## S-modified Mo(100) (5.1 S nm⁻² added to the bare surface), recoil ejection of Mo from the surface, out-of-plane outward kick to Mo, recoil energy 7.681 eV, surface bonds 9 Mo-Mo and 2 Mo-S, 1.06 Å below the highest atom, 0.79 nm² cell, T 0 K, one MD run
r2SCAN molecular dynamics results
Mo kinetic energy perpendicular to the surface at 14.66 fs: 6.54 eV
Mo kinetic energy perpendicular to the surface at 27.67 fs: 5.16 eV
Mo kinetic energy perpendicular to the surface at 45.41 fs: 3.95 eV
Mo kinetic energy perpendicular to the surface at 65.81 fs: 2.89 eV
Mo kinetic energy perpendicular to the surface at 85.69 fs: 2.09 eV
Mo kinetic energy perpendicular to the surface at 115.42 fs: 1.28 eV

## NbP [I41md, tetragonal], structure type NbAs, tensile axis ∥ [001], other σij = 0
r2SCAN results
elastic strain energy per atom under a tensile strain of 1%: 1.1 meV/atom
elastic strain energy per atom under a tensile strain of 2.5%: 6.6 meV/atom
elastic strain energy per atom under a tensile strain of 5%: 25.3 meV/atom
elastic strain energy per atom under a tensile strain of 7.5%: 54.5 meV/atom
elastic strain energy per atom under a tensile strain of 10%: 92.9 meV/atom
elastic strain energy per atom under a tensile strain of 12.5%: 139.5 meV/atom

## adsorbate-free monoclinic HfO2(001) surface, ordered monolayer of the carboxylic acid C12H24O3 (R-COOH → RCOO* + H*, R = 11-hydroxyundecyl, H* on a surface anion), areal density 2.53 nm⁻², 2-molecule supercell
r2SCAN+rVV10 on rev-vdW-DF2 geometries results
remark: this kind of calculation missed its lab check; such changes were mostly too negative; the surface may rebuild to a lower form; includes a rearrangement of the surface
surface-dipole contribution to the work function change on coating (vacuum-level step, no band bending): -1.75 eV

## Ru(0001) with 0.25 ML of O in hcp hollows, (2×2), band of the antisymmetric Ru-C stretch of CH bonded to two C and Ru (mixed with the skeletal bend at CH bonded to two C and Ru; 2 modes per cell) at the reacting site after the step RuCp2 → Ru(C5H5)* + C5H5*, 1.0 nm² surface cell
r2SCAN+rVV10 results
remark: such values missed their lab check in r2SCAN+rVV10; the product may have lower forms
ω_harm (intensity-weighted mean): 384 1/cm
harmonic wavenumber with deuterium substituted for hydrogen: 362 1/cm

## α-quartz SiO2(0001) with a geminal silanol density of 9.7 nm⁻², band of the antisymmetric Si-O stretch of OH bonded to Si (mixed with the bend of OH bonded to Si; 2 modes per cell) at the reacting site before the step O-H* + HfCl4 → O-HfCl3* + HCl, 1.4 nm² surface cell
rev-vdW-DF2 results
remark: such values missed their lab check in r2SCAN+rVV10
ω_harm (intensity-weighted mean): 934 1/cm

## near-interface interstitial H atom in the HfO2-on-GaN(0001) stack, 1.1 Å into the amorphous HfO2 from interface 1, the Ga face, (0001), of GaN against HfO2, bonded to 1 O at charge +1, bonded to 1 Ga + 1 Hf at charge -1
HSE06 results
remark: one site in one model; the H stays a proton, with its electrons on the stack's own atoms; its depth differs with its charge; this method missed its lab check
effective Hubbard correlation energy U of the defect at charge 0: -3.70 eV

## scission of surface-bound CH3N(CH)CH into surface-bound CH3NCH and CH on the Al/Ru termination of RuAl(110)
optB88-vdW//rev-vdW-DF2 results
remark: not checked against measurements
surface reaction energy ΔE, each adsorbate in its own cell: -1.14 eV

## wurtzite GaN with 8.33% In on the cation sublattice, Ga44In4N48 SQS (one configuration), (0001) film strained biaxially by -1%, homogeneous +P to -P or reverse switching through the layered hexagonal structure
r2SCAN+rVV10 results
remark: this method missed its lab check; real films switch at far lower fields
forward-switching intrinsic Ec, from the steepest gradient of the energy–polarization path: 48.9 MV/cm
intrinsic Ec from the steepest slope of the path (backward): 48.8 MV/cm

## splitting of a free WFCl5 molecule into neutral WFCl4 and Cl fragments
CCSD(T)//ωB97X-D3(BJ) results
remark: not checked against measurements; some of this molecule's thresholds have a large triples correction
bond dissociation energy (BDE) at 0 K: 2.17 eV

## α-Al2O3 [R-3c, rhombohedral], Y_Al-O_i associate, minimum-energy configuration at every charge state
DD-r2SCAN results
remark: the supercell may bias an open shell's anisotropy; not checked against measurements
gradient of formation energy against tensile biaxial strain, (001) plane, charge +2, p-type limit (EF at VBM): -631 meV/%
dE_f/dε for uniaxial stress ∥ [100] (ε > 0 in tension, q = +2, EF = E_VBM, min. over orientations): -291 meV/%
upper limit over orientations of the formation energy vs. tensile strain slope, uniaxial stress along [100], charge +2, Fermi energy at the valence band edge: -170 meV/%

## bixbyite Y2O3, Ca_Y-Si_Y associate, charge 0, C1 symmetry, atom: the defect's Si, with 4 O as neighbours
r2SCAN results
Einstein frequency along the stiffest axis (all other atoms fixed): 612 1/cm
Einstein-oscillator wavenumber ν̃_E for one atom vibrating along its second-stiffest axis in an otherwise rigid lattice: 570 1/cm
Einstein wavenumber along the softest principal axis (all other atoms fixed): 555 1/cm

## antiferrodistortive TiSrO3, Tc_Ti center, charge +2, spin 1/2, about C1 symmetry, nucleus: O with 1 Tc at 1.82 Å, 1 Ti at 2.21 Å and 2 Sr at 2.73 Å, 1.82 Å from the atom with the most spin
HSE06 results
remark: some of the distortion may be the host's own
principal component of A(¹⁷O) with the smallest absolute value: -1.86 MHz
intermediate-magnitude principal value of the ¹⁷O hyperfine tensor: 5.06 MHz
¹⁷O A-tensor eigenvalue of largest magnitude: 5.33 MHz
core-polarization contribution to the ¹⁷O isotropic hyperfine coupling constant: -4.95 MHz

## the aqueous cleavage of the Si-N bond of Si(NH2)(OH)2-NH2 (a cluster model of silicon nitride) by OH⁻ with N(CH3)4⁺, 3 further explicit waters, etchant at 1 mol/L, its parts already together, associative path
r2SCAN-D4/SMD//B3LYP-D4 results
remark: this method missed its lab check
Gibbs free energy of association of the separated reactants into the reactant complex at 25 °C: -11.9 kJ/mol
Gibbs energy of activation for TS1 measured from the separated reactants (Si-O formation and H transfer, 25 °C): 47.4 kJ/mol
G(first intermediate, adduct) − G(separated reactants) at 25 °C: 17.0 kJ/mol
relative free energy of the second transition structure (H transfer) at 25 °C, with the sum of the isolated reactants set to zero: 27.7 kJ/mol
G_rel of intermediate 2 (adduct, 25 °C, reference: reactants at infinite separation): -3.9 kJ/mol
Int3 adduct free energy vs. free reactants (25 °C): -1.6 kJ/mol

## gaseous ZrCl3(NH2), name: amidotrichlorozirconium
binary-encounter-Bethe (BEB) theory on G0W0 levels//ωB97X-D3(BJ) results
remark: not checked against measurements
maximum total EI cross section: 17.2 Å²
electron kinetic energy at the ionisation cross-section peak (E_peak): 70 eV

## a-GaZnO (Ga:Zn = 1:5), Ga atom (bonded to 4 O; 3.57 Å from the defect) at an O vacancy holding one H (charge -1; as H on metal; the missing O was bonded to 2 Ga and 1 Zn; nearest metals Ga at 1.4 Å, Ga at 1.6 Å, Zn at 1.7 Å, Zn at 3.2 Å and Zn at 3.3 Å)
r2SCAN results
remark: not checked against measurements; a learned potential made the glass; it may ionize in a larger cell; metals trap two of the electrons, and in HSE06 such forms are almost never as stable as charge +1; without the cell's charged background, about 0.2 eV higher per unit of positive charge; with the core hole its sign may differ
initial-state Ga 1s core-level binding energy shift relative to the Ga average in the defect-free film: 0.48 eV
defect-induced initial-state shift in the Ga 1s binding energy of the same atom: -0.06 eV

## 4H-SiC [P63mc, hexagonal], C_Si-Si_C associate, 4H polytype, charge +1, spin 1/2, on the hexagonal site of C and the quasi-cubic site of Si, about Cs symmetry, nucleus: Si with 3 C at 1.86 to 1.87 Å and 1 Si at 2.21 Å, 2.21 Å from the atom with the most spin
PBEsol on HSE06 geometries results
remark: the isotropic part lacks core polarization
²⁹Si a_iso: 7.19 MHz
b(²⁹Si) (A∥ = a + 2b): 0.45 MHz

## gaseous MoH5, name: molybdenum pentahydride
binary-encounter-Bethe (BEB) theory on Hartree-Fock orbitals with an ωB97M-V threshold results
remark: not checked against measurements
Maxwellian EII rate coefficient at kT_e = 2 eV: 2e-16 m³/s

## bixbyite In2O3 [Ia-3], Te on O's site, net spin 0 μB at charge +6 and 1 μB at charge +5, in a metastable form at charge +6
HISS results
remark: it has rearranged away from the named sites; a lower state was found; one charge is never the lowest (negative U); an unsure charge correction; one vibration describes it poorly; from an extrapolated curve; such values missed their lab check
electron–phonon coupling strength (Huang–Rhys factor) in charge state +5, from the geometry of charge state +6: 85

## freestanding (100)-oriented tetragonal Hf0.5Zr0.5O2 (P42/nmc) thin film with a thickness of 8 cation layers, indices in the a, b, c = 3.6, 3.6, 5.2 Å setting, Hf/Zr alternating plane by plane, after adsorption of 5 H2O per side per 37 Å² cell
r2SCAN+rVV10 results
remark: not checked against measurements; it may have no barrier to the lower form; only metastable
average bond distance in metal layer 1 counting inward from the surface (mean of top and bottom): 2.109 angstrom
average bond distance in metal layer 2 counting inward from the surface (mean of top and bottom): 2.152 angstrom
average bond distance in metal layer 3 counting inward from the surface (mean of top and bottom): 2.147 angstrom
average bond distance in metal layer 4 counting inward from the surface (mean of top and bottom): 2.150 angstrom

## gas-phase abstraction from SiH(CH3)3 by CH3 to form SiH(CH2)(CH3)2 and CH4
ωB97X-D3(BJ) results
ΔS‡ (298 K, 1 bar, doublet path, vs. separated reactants): -119.0 J/(mol K)
zero-point energy of the doublet transition state relative to the separated reactants: -2.6 kJ/mol

## polar tetragonal (P4mm) KNbO3(001) slab between the (001) faces of two short-circuited rhodium electrodes, 16 cation planes thick, ending in NbO2 below and KO above, fcc Rh strained to fit the film, abrupt single-domain model, polarized toward the top interface, at the interface that the polarization points toward
r2SCAN+rVV10 results
remark: not checked against measurements
interplanar distance from the film's interfacial cation layer to the nearest electrode plane: 2.56 angstrom
corrugation of the electrode plane nearest the film: 0.30 angstrom
total Bader charge in the interface-side half of the electrode slab: 0.57 e/nm²
mean O Bader charge (outermost O sites of the film): -1.12 e
largest outward offset of the film's O from its terminal cation layer: 0.20 angstrom

## hafnon (HfSiO4), F_O-Si_Hf associate, charge +2, spin 1/2, about C1 symmetry, nucleus: O with 1 Si at 1.64 Å and 2 Hf at 2.15 to 2.23 Å, 2.55 Å from the atom with the most spin
r2SCAN on HSE06 geometries results
remark: in a test radical the isotropic part was over 25% off the all-electron value
isotropic ¹⁷O HFCC: -19.6 MHz
uniaxial hyperfine constant b of the oxygen-17 nucleus (A∥ = a + 2b): -18.6 MHz

## wurtzite AlN [P63mc, hexagonal], B_Al-Be_Al associate, charge 0, spin 1/2, about C1 symmetry, nucleus: N with 4 Al at 1.87 to 1.90 Å, 2.93 Å from the atom with the most spin
HSE06 results
¹⁴N principal hyperfine coupling constant (smallest in magnitude): 0.47 MHz
nitrogen-14 hyperfine interaction tensor eigenvalue with the middle absolute value: 0.47 MHz
largest-magnitude principal value of the ¹⁴N hyperfine tensor: 4.78 MHz
core-polarization contribution to the ¹⁴N isotropic hyperfine coupling constant: -1.26 MHz

## gaseous MoPhCl5, name: pentachloro(phenyl)molybdenum
binary-encounter-Bethe (BEB) theory on G0W0 levels//ωB97X-D3(BJ) results
remark: not checked against measurements
Maxwellian EII rate coefficient at kT_e = 2 eV: 9.9e-16 m³/s
Maxwellian EII rate coefficient at kT_e = 3 eV: 8.2e-15 m³/s
Maxwellian EII rate coefficient at kT_e = 5 eV: 5.3e-14 m³/s
Maxwellian EII rate coefficient at kT_e = 10 eV: 2.7e-13 m³/s

## A-type La2O3, Mn_i center, at the chemical-potential limit giving the lowest formation energy, Δμ(Mn) = 0 eV (elemental reference)
r2SCAN with HSE06 band edges results
remark: a lower state may be missing; not checked against measurements
formation energy at the VBM for charge state +3: -5.70 eV
formation energy at the VBM for charge state +2: -3.55 eV
formation energy at the VBM for charge state +1: 0.25 eV
formation energy at the VBM for charge state 0: 4.67 eV
formation energy at the VBM for charge state -1: 8.80 eV
formation energy at the VBM for charge state -2: 13.51 eV

## O_i near the SiO2/4H-SiC(11-20) interface, 1.0 Å inside a-SiO2 from interface 2, Si coordination number 2 (q = +2) and 2 (q = -2)
HSE06 results
remark: one site in one model; includes a wider rearrangement of the stack; the defect moves or rebonds away from this site; its depth differs with its charge; this method missed its lab check
effective Hubbard correlation energy U of the defect at charge +1: 0.16 eV

## surface reaction Si3H8* → SiH3SiH2SiH2* + H* on silicon-terminated NiSi2(111) precovered with 7.8 CO/nm², supercell area of 1.15 nm²
rev-vdW-DF2 results
remark: the layer has a lower arrangement that the search missed; the surface itself rearranges; counts from the reactant's rearranged layer; the top may be too high, as its layer is in a higher form than the reactant's; the layer is metastable
r(Si···H) of the scissile bond in the transition structure: 1.71 angstrom
imaginary frequency of the transition state (magnitude, rigid slab): 246 1/cm
net Bader charge of the adsorbate at the transition state: -0.12 e
ΔZPE‡ (forward): -0.05 eV

## diamond cubic Si, Au_Si-S_Si associate, spin magnetic moments of 1 and 0 μB in charge states 0 and -1, respectively
HSE06 results
remark: such values missed their lab check
reorganisation energy λ for q = 0, starting at the q = -1 equilibrium geometry: 0.15 eV
electron–phonon coupling strength (Huang–Rhys factor) in charge state 0, from the geometry of charge state -1: 9.3
effective vibrational energy ħΩ of the charge 0 state along the 0/-1 configuration coordinate: 16 meV
reorganisation energy λ for q = -1, starting at the q = 0 equilibrium geometry: 0.13 eV
electron–phonon coupling strength (Huang–Rhys factor) in charge state -1, from the geometry of charge state 0: 8.7
effective vibrational energy ħΩ of the charge -1 state along the 0/-1 configuration coordinate: 15 meV

## diamond (C), Zn_C center, spin magnetic moments of 3 and 2 μB in charge states +1 and 0, respectively
DD-r2SCAN results
remark: the spin is unsure; such values missed their lab check
emission FWHM at 0 K for electron capture in charge state +1: 0.27 eV
free-to-bound emission linewidth at 0 K (hole capture in charge state 0): 0.28 eV

## single Zr atom adsorbed at a close-packed step of Rh(100)
PBEsol results
remark: the same calculation in r2SCAN+rVV10 missed its lab check on barriers
activation energy for adatom hopping on the upper terrace: 0.817 eV
diffusion barrier for hopping along the lower step edge: 0.567 eV
interlayer hopping barrier Ea, upper step edge → lower terrace: 1.539 eV
Ehrlich–Schwoebel barrier for hopping (step-descent saddle energy minus terrace saddle energy): 0.951 eV
activation energy for step descent via the exchange mechanism, starting at the upper edge: 0.967 eV
step-edge (Ehrlich–Schwoebel) barrier for interlayer exchange, descent saddle minus terrace saddle: 0.379 eV

## GaInAs2, lattice Ga atom given an initial recoil energy, CuAu-ordered zinc-blende lattice, recoiling atom coordinated by 4 As, 144-atom supercell at 0 K, launched roughly 3° away from [111] (5° from the nearest bonded neighbour), 0.2 Å impact parameter on the As atom 2.5 Å ahead, one trajectory, recoil energy 13.1 eV
r2SCAN molecular dynamics results
primary knock-on atom (PKA) kinetic energy Ek at a simulation time of 57.5 fs: 0.66 eV
primary knock-on atom (PKA) kinetic energy Ek at a simulation time of 87.9 fs: 0.23 eV
primary knock-on atom (PKA) kinetic energy Ek at a simulation time of 131 fs: 0.04 eV
primary knock-on atom (PKA) kinetic energy Ek at a simulation time of 196.89 fs: 0.10 eV
primary knock-on atom (PKA) kinetic energy Ek at a simulation time of 294.39 fs: 0.08 eV
primary knock-on atom (PKA) kinetic energy Ek at a simulation time of 436.89 fs: 0.13 eV

## W2N [I41/amd], interstitial Si
PBEsol on r2SCAN geometries results
remark: not checked against measurements; the host's order may not be its lowest; a lower, disordered structure isn't counted
dissolution energy of Si, referenced to bulk Si: 4.27 eV